DFT results

At the HSE06 level, the (10$\bar{1}$) facet of silver(I) dichromate in #2 (O-terminated, with O and CrO beneath, from the bulk band edges) shows a CBM depth below vacuum of 5.72 eV.
At the r2SCAN+rVV10 with HSE06 band edges level, Y incorporated on the Cd sublattice in In$_{2}$CdGeAs$_{4}$ in #121 (at the chemical potential limit most favorable to the defect) shows a formation energy in the +1 charge state with the Fermi level at the valence band maximum of 1.30 eV and a formation energy in the 0 charge state with the Fermi level at the valence band maximum of 1.76 eV.
According to r2SCAN with HSE06 band edges, interstitial Ga in GaVO4 in C2/m (in the growth that favours it most) has a formation energy in the +3 charge state with the Fermi level at the valence band maximum of -4.14 eV, a formation energy in the +2 charge state with the Fermi level at the valence band maximum of -2.03 eV, a formation energy in the +1 charge state with the Fermi level at the valence band maximum of 1.24 eV and a formation energy in the 0 charge state with the Fermi level at the valence band maximum of 4.64 eV.
According to HSE06, TaS$_{2}$BrCl in #2 has a calculated band gap energy E$_{g}$ of the free-standing monolayer of 2.61 eV.